Computed values

## sinoite (disilicon dinitride oxide), Cu substituting for Si, charge 0, spin 3/2, about C1 symmetry, nucleus: N with 2 Si at 1.68 to 1.69 Å and 1 Cu at 1.87 Å, 1.87 Å from the atom with the most spin
r²SCAN on HSE06 geometries results
remark: in a test radical the isotropic part was over 25% off the all-electron value
¹⁴N isotropic hyperfine coupling constant: 10.8 MHz
¹⁴N anisotropic hyperfine constant b (A∥ = a + 2b): 4.14 MHz

## hydroxylated monoclinic HfO2(-111) surface (2.3 terminal OH/nm², 2.3 bridging OH/nm²), Cl atom (bonded to Si; accepting an H bond from O) of intact adsorbed SiCl4, adsorbed at a surface density of 0.76 × 10¹⁴ per cm²
r²SCAN on r²SCAN+rVV10 geometries results
remark: at best metastable, as a reacted form is lower
ground-state q_Bader(Cl): -0.74 e
Bader charge on Cl in the core-hole state, including the charge of the hole: 0.01 e
number of electrons gained by the adsorbate on core-hole formation from Bader analysis, which overestimates the charge transfer: 0.14

## self-trapped holes (a peroxide at charge +2) in amorphous In-Ga-Zn oxide (In:Ga:Zn = 5:1:3), on atoms within a few Å of an O site at the top of the valence band, originally bonded to Zn at 2.00 Å, In at 2.09 Å, In at 2.14 Å
HSE06 results
remark: a learned potential made the glass; not checked against measurements, and a related check on crystals missed; one site in one model
(2+/0) thermodynamic transition level below the conduction band edge: 1.22 eV
(2+/0) thermodynamic transition level above the valence band edge: 0.99 eV

## Sr adatom on a free-standing 1T-SnS2 monolayer containing a single top-layer S vacancy, as-landed position, atom supplied from below
r²SCAN+rVV10 results
remark: this method missed its lab check
out-of-plane position relative to the sheet centre plane: -3.41 Å

## bilayer of GaSe-type In2SSe (Se-In-In-S from the bottom) on InSe in AbbA BaaB stacking, stacking listed bottom to top, anions in uppercase, layers strained to a common in-plane lattice constant
optB86b-vdW results
remark: not checked against measurements; sensitive to the choice of valence shells
vdW gap d_vdW (atomic plane to atomic plane): 3.081 Å

## gas-phase reaction VI4 → VI3 + I
a collision-limit estimate on r²SCAN-D4//PBE0-D3(BJ) results
remark: not checked against measurements
log10 of the upper-bound first-order rate constant (s⁻¹) in the high-pressure limit at 200 °C: -4.9
log10 of the upper-bound first-order rate constant (s⁻¹) in the high-pressure limit at 300 °C: -1.0
log10 of the upper-bound first-order rate constant (s⁻¹) in the high-pressure limit at 400 °C: 1.7

## w-AlN:Gd with Gd at 16.7% of cation sites, (0001) film, equibiaxial strain -3%, one SQS realization, cell contents Al40Gd8N48
r²SCAN+rVV10 results
remark: this method missed its lab check
basal-plane high-frequency permittivity ε_∞,11, 3 ∥ c: 4.84
ε_∞,∥: 5.02

## gas-phase dissociation AlH2(OEt)⁻ → AlH(OEt)⁻ + H
ωB97M-V//ωB97X-D3(BJ) results
remark: not checked against measurements
D(0 K): 2.44 eV

## product complex of the gas-phase oxygen transfer MoCl4 + N2O → MoOCl4 + N2, triplet multiplicity
ωB97X-D3(BJ) results
interatomic distance R(N-O) for the bond cleaved during the reaction: 3.24 Å
N-O Mayer bond order (bond broken by the reaction): 0.00
separation of the molybdenum and oxygen atoms between which the reaction forms a bond: 1.63 Å
Mayer bond order of the Mo–O bond formed in the reaction: 2.16

## amorphous Si3N4 with 4.3 NH2 and 4.3 NH per nm², reaction N-H* + Ru(EtCp)2 → N-Ru(EtCp)* + EtCpH (Ru(EtCp)2 = bis(ethylcyclopentadienyl)ruthenium) at a full inhibitor layer of hexafluoroacetylacetone (enol) (bound by Hhfac + NH2* → C5HO2F6* + NH3; 1.7 per nm²), less one molecule per cell,, 1.16 nm² cell
r²SCAN+rVV10 results
remark: not checked against measurements; its edge-sharing tetrahedra may be unusually reactive; one patch of a glass that a learned potential made; the slab has a lower form
apparent barrier (transition state vs. separated reactants): 1.43 eV
E_TS − E_IS, with the adsorbed state as initial state (IS): 2.66 eV
TS energy on the inhibited surface relative to that on the uninhibited surface, each at its best site: -0.18 eV
reaction energy before product desorption, relative to the separated reactants: 0.53 eV
reaction energy to the fully separated products, referenced to the separated reactants: 1.89 eV

## hawleyite (cadmium sulphide), interstitial Al atom, best-case growth conditions for incorporation, μ_Al = -0.84 eV with the elemental standard state as zero
r²SCAN with HSE06 band edges results
remark: a lower state may be missing; an unsure finite-size correction; not checked against measurements
defect formation energy at the valence band maximum (q = +3): -2.71 eV
defect formation energy E^f for a mid-gap Fermi level: 0.45 eV

## HfO2/SiO2 on Si(001) (model 2), Si dangling bond (backed by three Si) (charge -1; 0.3 Å into the Si from the Si/SiO2 interface at the channel's lower face; nearest its centre are Si at 0.0 Å, Si at 2.4 Å and Si at 2.4 Å) in a stack
PBEsol on HSE06 geometries results
remark: atoms' shifts narrowly missed their lab check; one small model of the interface
defect-induced initial-state ΔE_B(Si 2p) for one atom at a distance of 4.2 Å from the defect center: -0.29 eV

## diamond cubic silicon, substitutional Zn next to an interstitial H atom, charge -1, Cs symmetry, local vibrational mode: the highest of 2, mainly a stretch of Si-H
r2SCAN results
remark: rough, as the stretch pulls hard on its neighbours
harm. freq.: 2217 cm^-1
harmonic mode frequency ω (64-site supercell, Brillouin zone sampled at one point): 2151 cm^-1
ω_harm (defect H → D): 1586 cm^-1
harmonic vibrational frequency with silicon-30 substituted for silicon-28 at a site 1.50 Å from the defect's hydrogen atom: 2216 cm^-1

## Rh2P (Fm-3m), r2SCAN structure
r²SCAN + Boltzmann transport with a constant mean free path results
remark: this method missed its lab check
effective carrier density derived from the magnitude of the averaged Hall coefficient at 295 K: 2.55 ×10²² cm⁻³
Hall mobility at 295 K normalized to a 1 nm mean free path: 2.55 cm²/(V s)

## the gas-phase dissociative ionization e⁻ + SnF2(NH2) → SnF2⁺ + NH2 + 2 e⁻
PBE0-D3(BJ)//ωB97X-D3(BJ) results
remark: not checked against measurements
thermodynamic energy threshold E_thr at 0 K: 12.03 eV

## amorphous In-Ga mixed oxide with a molar In-to-Ga ratio of 1:5, O atom (bonded to 2 In and 2 Ga at 1.93 to 2.22 Å), undefected host, quenched structure no. 2
r2SCAN results
remark: such values missed their lab check; a learned potential made the glass
nuclear quadrupole coupling constant C_Q of ¹⁷O: 3.78 MHz
asymmetry parameter of the nuclear quadrupole interaction: 0.59